First-principles data

| formula | case | functional | remark | result |
|---|---|---|---|---|
| amorphous SiO$_{2}$ surface with an OH density of 4.1 nm⁻² | reaction O-H* + MoO2Cl2 → O-MoO2Cl* + HCl at a full inhibitor layer of octylphosphonic acid (bound by OctPO3H2 + OH* → PC8H18O3* + H2O; 4.1 per nm²), less one molecule per cell,, lateral cell area 1.45 nm², under 10 Pa of gas | transition-state theory on HSE06-D3(BJ)//r2SCAN+rVV10 | not checked against measurements; from a constrained structure, not a true saddle; one patch of a glass that a learned potential made; the reference layer relaxed to a lower form; the slab has a lower form; the top may be a constrained point on the way into the layer; with estimated vibrations | log k (base 10, k in s⁻¹) for the surface reaction from the adsorbed state at 400 °C 10.6; common logarithm of the rate coefficient for the reverse process (per second) at 400 °C 11.2; log10 γ (γ = reaction probability per collision) at 400 °C -3.4 |
| amorphous HfO2 with 6.7 OH per nm² | tetrakis(dimethylamido)hafnium adsorbed on a full inhibitor layer of HCOOH (bound by HCOOH + OH* → CHO2* + H2O; 6.7 per nm²), less one molecule per cell,, 1.19 nm² cell | transition-state theory on rev-vdW-DF2//r2SCAN+rVV10 | not checked against measurements; one patch of a glass that a learned potential made; with estimated vibrations | base-10 logarithm of the rate constant for desorption of the intact molecule in s⁻¹ at 150 °C 12.8 |
| bare W(110) | reaction C5H15N2Si* → CH3* + C4H12N2Si* at a full inhibitor layer of tris(dimethylamino)(methyl)silane (bound by SiMe(NMe2)3 → SiC5H15N2* + C2H6N*; 1.3 per nm²), 1.48 nm² cell | transition-state theory on r2SCAN+rVV10 | this method missed its lab check on layers' densities and losses; a higher saddle may lie on the way; the products may lie far above their lowest places; with estimated vibrations | common logarithm of the rate coefficient for the reverse process (per second) at 250 °C 12.4 |
| clean (100) surface of TiN | H2 adsorbed on a full inhibitor layer of butanoic acid (bound by nPrCOOH → C4H7O2* + ½ H2; 5.6 per nm²), lateral cell area 1.78 nm², under 10 Pa of gas | transition-state theory on rev-vdW-DF2//r2SCAN+rVV10 | r2SCAN+rVV10 missed its lab check on layers' densities and losses | log10 of the equilibrium fractional coverage of the molecular (non-dissociated) precursor state at 250 °C, ignoring its reactions -7.1 |
| clean Cu(111) | reaction [C4H9O3P]H* + HfI4 → [C4H9O3P]HfI3* + HI at a full inhibitor layer of butylphosphonic acid (bound by BuPO3H2 → PC4H10O3* + ½ H2; 5.4 per nm²), 1.48 nm² supercell | optB88-vdW//r2SCAN+rVV10 | not checked against measurements; from a constrained structure, not a true saddle | energy of the transition state with respect to the separated reactants 3.28 eV; activation energy from the adsorbed state 3.80 eV |